HgAl₂PbCl₄ (space group C2/m, No. 12) / DFT-r2SCAN / mean distance from the Al site to its 8 nearest neighbours 2.809 Å
MoAlOCl₄ (space group C2/m, No. 12) / r2SCAN+rVV10 / mean distance from the Al site to its 8 nearest neighbours 2.962 Å